Calculated properties

Crystal	Symmetry	System	Functional	Surface energy [J m-2]
W2Mn3Si(11-22) surface	P63/mmc	-	r2SCAN	2.6
Sr5Cu2O8	I4/mmm	(101) surface	r2SCAN	0.9
Mn2Al3Si2(10-2) surface	Cm	-	r2SCAN	1.5
ReCoBe	Imma	(101) surface	r2SCAN	3.2
V8N(210) surface	P42/mnm	-	r2SCAN	2.9
KCu4S3	P4/mmm	(101) surface	r2SCAN	0.4
AsCl3(011) surface	P212121	-	r2SCAN+rVV10	0.1
RaPd3P2	C2/m	(100) surface	r2SCAN	0.7
LiCo5S8(110) surface	F-43m	-	r2SCAN	0.9
Hg2ZnTeSe2(100) surface	Cmc21	-	r2SCAN+rVV10	0.3
CuAu-I ordered In0.5Ga0.5As(100) surface	P-4m2	-	r2SCAN+rVV10	0.8
Cr2B(312) surface	I4/mcm	spin-paired calculation	r2SCAN	3.8
InSiS3(0001) surface	P-31m	-	r2SCAN	0.0
CsHSeO4	P21/c	(10-2) surface	r2SCAN	0.2
Cu2BeSnSe4(101) surface	I-4	-	r2SCAN	0.4
CrN2(10-13) surface	P63/mmc	spin-paired calculation	r2SCAN	2.7